Task: estimate the HSE result for wurtzite GaN doped with 4.17% Y on the cation sites (unstressed, disorder represented by a single Ga46Y2N48 quasirandom cell) (remark: not checked against measurements).
Answer: open-circuit LA velocity along c, vL^D 7.87 km s⁻¹

Task: estimate the r²SCAN result for wurtzite Al0.75Sc0.25N with Si on 12.5% of the cation sites and compensating vacancies on 4.17% of the cation sites (stress-free, one quasi-random Al28Sc12Si6N48 cell).
Answer: open-circuit LA velocity along c, vL^D 9.34 km s⁻¹

Task: estimate the r²SCAN+rVV10 result for wurtzite AlN doped with 16.7% In on the cation sites (film orientation (0001), -2% biaxial strain, Al40In8N48 simulation cell, one quasi-random structure) (remark: not checked against measurements).
Answer: open-circuit LA velocity along c, vL^D 9.97 km s⁻¹

Q: What does LDA give for wurtzite AlN with Sb on 4.17% of the cation sites (stress-free, one quasi-random Al46Sb2N48 cell)?
A: The open-circuit LA velocity along c, vL^D is 10.15 km s⁻¹.

Task: estimate the GGA-PBEsol result for wurtzite ZnO doped with 50% Be on the cation sites (unstressed, disorder represented by a single Zn24Be24O48 quasirandom cell) (remark: not checked against measurements).
Answer: open-circuit LA velocity along c, vL^D 7.61 km s⁻¹

Q: What does GGA-PBEsol give for wurtzite AlN doped with 12.5% Sc on the cation sites (unstressed, disorder represented by a single Al42Sc6N48 quasirandom cell)?
A: The open-circuit LA velocity along c, vL^D is 9.83 km s⁻¹.

Q: What does GGA-PBEsol give for wurtzite Al0.67Sc0.33N doped with 8.33% Gd on the cation sites (unstressed, disorder represented by a single Al28Sc16Gd4N48 quasirandom cell)?
A: The open-circuit LA velocity along c, vL^D is 7.65 km s⁻¹.

Task: estimate the r²SCAN+rVV10 result for wurtzite AlN with 12.5% Ca on the cation sublattice compensated by V_N on 4.17% of N sites (unstressed, disorder represented by a single Al42Ca6N46 quasirandom cell).
Answer: open-circuit LA velocity along c, vL^D 9.85 km s⁻¹

Q: What does r²SCAN+rVV10 give for wurtzite-type AlN with strontium substituted on 8.33% and titanium on 8.33% of the cation sites (unstressed, disorder represented by a single Al40Sr4Ti4N48 quasirandom cell)?
A: The open-circuit LA velocity along c, vL^D is 9.53 km s⁻¹.

Q: What does LDA give for wurtzite-type AlN with strontium substituted on 4.17% and silicon on 4.17% of the cation sites (unstressed, disorder represented by a single Al44Sr2Si2N48 quasirandom cell)?
A: The open-circuit LA velocity along c, vL^D is 10.46 km s⁻¹.

Q: What does r²SCAN give for wurtzite-type AlN with magnesium substituted on 8.33% and hafnium on 8.33% of the cation sites (film orientation (0001), 0% biaxial strain, Al40Mg4Hf4N48 simulation cell, one quasi-random structure) (remark: not checked against measurements)?
A: The open-circuit LA velocity along c, vL^D is 9.17 km s⁻¹.

Task: estimate the r²SCAN result for cation-substituted wurtzite AlN with 12.5 Mg and 12.5 Zr atoms per 100 cation sites and the dopants filling whole columns normal to the basal plane (Al36Mg6Zr6N48 cell at its equilibrium lattice parameters).
Answer: open-circuit LA velocity along c, vL^D 9.49 km s⁻¹

Task: estimate the GGA-PBEsol result for wurtzite ZnO with Li on 8.33% of the cation sites and Ga on 8.33% of the cation sites (stress-free, one quasi-random Zn40Li4Ga4O48 cell) (remark: not checked against measurements).
Answer: open-circuit LA velocity along c, vL^D 6.08 km s⁻¹

Q: What does LDA give for wurtzite BeO doped with 16.7% Zn on the cation sites (unstressed, disorder represented by a single Be40Zn8O48 quasirandom cell) (remark: not checked against measurements)?
A: The open-circuit LA velocity along c, vL^D is 10.50 km s⁻¹.

Task: estimate the HSE result for wurtzite-type AlN with lithium substituted on 4.17% and phosphorus on 4.17% of the cation sites (unstressed, disorder represented by a single Al44Li2P2N48 quasirandom cell).
Answer: open-circuit LA velocity along c, vL^D 10.92 km s⁻¹

Task: estimate the r²SCAN result for wurtzite-type GaN with calcium substituted on 12.5% and zirconium on 12.5% of the cation sites (unstressed, disorder represented by a single Ga36Ca6Zr6N48 quasirandom cell) (remark: not checked against measurements).
Answer: open-circuit LA velocity along c, vL^D 6.88 km s⁻¹